Cu2PdTi2(1 1 2) (space group P4/nmm); r²SCAN; surface energy σ: 2.00 J/m2
half-Heusler RuVSb(3 3 1); r²SCAN (remark: may be polar); surface energy σ: 1.81 J/m2
VMgO3(1 0 1) (space group Cmcm); r²SCAN; surface energy σ: 0.88 J/m2
GaAl2N3 (space group Cm), (111) surface; r²SCAN; surface energy σ: 2.23 J/m2
MoCaBa2O6(1 1 1) (space group Fm-3m); r²SCAN; surface energy σ: 1.14 J/m2
Ca5P8(1 0 -1) (space group C2/m); r2SCAN+rVV10; surface energy σ: 0.78 J/m2
LiVMoO6 (space group Cm), (010) surface; r²SCAN; surface energy σ: 0.54 J/m2
MnPd6Zn5 (space group Cmmm), (001) surface; r²SCAN; surface energy σ: 1.67 J/m2
A15 V3Si (space group Pm-3n), (321) surface; r²SCAN; surface energy σ: 2.63 J/m2
Cu3AsTe4(2 1 1) (space group I-42m); r2SCAN+rVV10; surface energy σ: 0.47 J/m2
Mg2Rh3Si (space group R-3m), (01-15) surface; r²SCAN; surface energy σ: 1.76 J/m2
CoSbS (space group Pbca), (001) surface, no spin; r²SCAN; surface energy σ: 0.79 J/m2
Ti4ScN5(1 0 5) (space group Immm); r²SCAN; surface energy σ: 1.46 J/m2
B1 ScAs(1 0 0); r2SCAN+rVV10; surface energy σ: 0.92 J/m2
PtFe8(3 0 1) (space group I4/mmm); r²SCAN; surface energy σ: 2.38 J/m2
MnTiO3 (space group Pnma), (140) surface; r²SCAN; surface energy σ: 1.15 J/m2